Computed values

lone molybdenum atom on a free-standing one-layer GaSe membrane with one missing Se atom in the top face
functional: rev-vdW-DF2 on r2SCAN+rVV10 geometries
remark: not checked against measurements; the top is a crossing of two electronic states; a trap on the path costs more to leave; from below, a trap on the path costs more to leave; leaving the opening costs more
Ea for penetration of the sheet from above, from the landing site: 1.56 eV

one Sr atom on free-standing monolayer 1H-TaS2 with two S vacancies, one in each face and as close as they can be
functional: rev-vdW-DF2
remark: not checked against measurements
permeation barrier across the sheet, referenced to the landing site: 3.80 eV

W adatom on free-standing 1L 1H-MoS2 with a MoS6 nanopore (one Mo and all six S bonded to it absent)
functional: rev-vdW-DF2 on r2SCAN+rVV10 geometries
remark: not checked against measurements; the empty opening is metastable; a trap on the path costs more to leave; assumes that the spin changes freely; leaving the opening costs more
permeation barrier across the sheet, referenced to the landing site: 0.36 eV

one Au atom on a free-standing h-BN sheet, one layer thick, with a 21.8° grain boundary built from 5-7 dislocation cores with N-N bonds
functional: HSE06+rVV10 on r2SCAN+rVV10 geometries
remark: not checked against measurements
Ea for penetration of the sheet from above, from the landing site: 4.21 eV
out-of-plane diffusion barrier across the sheet from the bottom side, from the landing site: 4.21 eV

Ca single atom on suspended monolayer h-BN with a single V_N defect
functional: RPBE on r2SCAN+rVV10 geometries
remark: not checked against measurements
Ea for penetration of the sheet from above, from the landing site: 3.58 eV
out-of-plane diffusion barrier across the sheet from the bottom side, from the landing site: 3.58 eV

lone Sb adatom on a suspended 1H-MoS2 sheet, one layer thick, where the three S columns around one ring are vacant
functional: r2SCAN+rVV10
remark: not checked against measurements; leaving the opening costs more
permeation barrier across the sheet, referenced to the landing site: 1.52 eV

one Sn atom on a free-standing 1H-WSe2 sheet with an isolated W vacancy
functional: r2SCAN+rVV10
remark: not checked against measurements; a trap on the path costs more to leave; from below, a trap on the path costs more to leave; assumes that the spin changes freely; leaving the opening costs more
Ea for penetration of the sheet from above, from the landing site: 0.84 eV
out-of-plane diffusion barrier across the sheet from the bottom side, from the landing site: 0.83 eV

single zirconium adatom on suspended monolayer MoTe2 (1H polytype) without defects
functional: HSE06+rVV10 on r2SCAN+rVV10 geometries
remark: not checked against measurements; the top is a crossing of two electronic states; a trap on the path costs more to leave; assumes that the spin changes freely
permeation barrier across the sheet, referenced to the landing site: 0.39 eV

one Mo atom on free-standing pristine monolayer 1H-MoS2, at 6% biaxial tension
functional: r2SCAN+rVV10
remark: not checked against measurements; may not be converged; a trap on the path costs more to leave; assumes that the spin changes freely
permeation barrier across the sheet, referenced to the landing site: 0.13 eV

one Zr atom on free-standing graphene bearing a double vacancy with 4 rim substitutions alternating between N and O
functional: RPBE on r2SCAN+rVV10 geometries
remark: not checked against measurements; a trap on the path costs more to leave; assumes that the spin changes freely; leaving the opening costs more
permeation barrier across the sheet, referenced to the landing site: 2.90 eV

one Ti atom on free-standing monolayer 1T-TiS2 with one S vacancy in the upper face
functional: RPBE on r2SCAN+rVV10 geometries
remark: not checked against measurements; a trap on the path costs more to leave; assumes that the spin changes freely
Ea for penetration of the sheet from above, from the landing site: 0.93 eV
out-of-plane diffusion barrier across the sheet from the bottom side, from the landing site: 1.42 eV

one Hf atom on free-standing graphene with a divacancy whose 4 rim atoms each carry one H
functional: RPBE on r2SCAN+rVV10 geometries
remark: not checked against measurements; leaving the opening costs more
permeation barrier across the sheet, referenced to the landing site: 1.28 eV

one molybdenum atom on a free-standing graphene sheet with a single carbon vacancy
functional: HSE06+rVV10 on r2SCAN+rVV10 geometries
remark: not checked against measurements; leaving the opening costs more
permeation barrier across the sheet, referenced to the landing site: 4.55 eV

Rh single atom on suspended monolayer h-BN with a single V_N defect
functional: rev-vdW-DF2 on r2SCAN+rVV10 geometries
remark: not checked against measurements; leaving the opening costs more
Ea for penetration of the sheet from above, from the landing site: 4.02 eV
out-of-plane diffusion barrier across the sheet from the bottom side, from the landing site: 4.03 eV

single Al atom on suspended h-BN monolayer with a tetravacancy centred on one N whose 6 edge atoms are each terminated by one H
functional: rev-vdW-DF2 on r2SCAN+rVV10 geometries
remark: not checked against measurements
permeation barrier across the sheet, referenced to the landing site: 1.05 eV

one Hf atom on a perfect, vacancy-free 1T-ZrS2 ML sheet (freestanding)
functional: RPBE on r2SCAN+rVV10 geometries
remark: not checked against measurements
permeation barrier across the sheet, referenced to the landing site: 1.91 eV

one K atom on suspended single-layer 1T-TiS2 with a closest-spaced pair of V_S, one per face
functional: HSE06+rVV10 on r2SCAN+rVV10 geometries
remark: not checked against measurements; the empty opening is metastable
permeation barrier across the sheet, referenced to the landing site: 2.34 eV

one Ag atom on free-standing graphene with a single C vacancy whose 3 rim atoms are replaced by N
functional: HSE06+rVV10 on r2SCAN+rVV10 geometries
remark: not checked against measurements
permeation barrier across the sheet, referenced to the landing site: 4.75 eV

single cobalt adatom on suspended monolayer TaS2 (1H polytype) without defects
functional: RPBE on rev-vdW-DF2 geometries
remark: not checked against measurements; assumes that the spin changes freely
permeation barrier across the sheet, referenced to the landing site: 2.38 eV

Bi adatom on a free-standing 1T-ZrS2 monolayer containing a single top-layer S vacancy
functional: r2SCAN+rVV10
remark: not checked against measurements; may not be converged
Ea for penetration of the sheet from above, from the landing site: 3.93 eV
out-of-plane diffusion barrier across the sheet from the bottom side, from the landing site: 3.93 eV

Sb adatom on a free-standing 1T-SnS2 monolayer containing a single top-layer S vacancy
functional: rev-vdW-DF2 on r2SCAN+rVV10 geometries
remark: not checked against measurements
Ea for penetration of the sheet from above, from the landing site: 1.94 eV
out-of-plane diffusion barrier across the sheet from the bottom side, from the landing site: 1.75 eV

one Co atom on suspended single-layer 1T-PtSe2 with a closest-spaced pair of V_Se, one per face
functional: r2SCAN+rVV10
remark: not checked against measurements; leaving the opening costs more
permeation barrier across the sheet, referenced to the landing site: 0.86 eV

single Nb atom on suspended single-layer 1H-WS2 with one V_S in the top face
functional: HSE06+rVV10 on r2SCAN+rVV10 geometries
remark: not checked against measurements; from below, a trap on the path costs more to leave
Ea for penetration of the sheet from above, from the landing site: 4.96 eV
out-of-plane diffusion barrier across the sheet from the bottom side, from the landing site: 1.94 eV

one Ni atom on free-standing monolayer 1H-MoTe2 with two Te vacancies, one in each face and as close as they can be
functional: r2SCAN+rVV10
remark: not checked against measurements
permeation barrier across the sheet, referenced to the landing site: 0.61 eV

single Mo atom on suspended single-layer 1H-MoSe2 with one V_Se in the top face
functional: RPBE on r2SCAN+rVV10 geometries
remark: not checked against measurements; the top is a crossing of two electronic states; from below, a trap on the path costs more to leave; assumes that the spin changes freely
Ea for penetration of the sheet from above, from the landing site: 2.72 eV
out-of-plane diffusion barrier across the sheet from the bottom side, from the landing site: 0.20 eV

single Li atom on suspended single-layer 1H-MoS2 with one V_S in the top face
functional: RPBE on r2SCAN+rVV10 geometries
remark: not checked against measurements; assumes that the spin changes freely
Ea for penetration of the sheet from above, from the landing site: 5.06 eV
out-of-plane diffusion barrier across the sheet from the bottom side, from the landing site: 4.93 eV

lone gold atom on a free-standing one-layer 1H-MoSe2 membrane with one vacant Se column (two Se atoms missing)
functional: HSE06+rVV10 on r2SCAN+rVV10 geometries
remark: not checked against measurements
permeation barrier across the sheet, referenced to the landing site: 2.22 eV

one W atom on free-standing monolayer h-BN with a single B vacancy
functional: rev-vdW-DF2 on r2SCAN+rVV10 geometries
remark: not checked against measurements; assumes that the spin changes freely; leaving the opening costs more
permeation barrier across the sheet, referenced to the landing site: 1.24 eV

one Cs atom on free-standing monolayer 1H-WS2 with one W vacancy
functional: RPBE on r2SCAN+rVV10 geometries
remark: not checked against measurements
permeation barrier across the sheet, referenced to the landing site: 6.58 eV

one Rh atom on a free-standing 1H-MoS2 sheet with an isolated Mo vacancy
functional: HSE06+rVV10 on r2SCAN+rVV10 geometries
remark: not checked against measurements; a trap on the path costs more to leave; assumes that the spin changes freely; leaving the opening costs more
permeation barrier across the sheet, referenced to the landing site: 0.14 eV

one Cu atom on suspended single-layer 1T-ZrS2 with a closest-spaced pair of V_S, one per face
functional: HSE06+rVV10 on r2SCAN+rVV10 geometries
remark: not checked against measurements; the empty opening is metastable
permeation barrier across the sheet, referenced to the landing site: 0.98 eV

Bi adatom (single atom) on defect-free freestanding graphene
functional: RPBE on r2SCAN+rVV10 geometries
remark: not checked against measurements
permeation barrier across the sheet, referenced to the landing site: 13.27 eV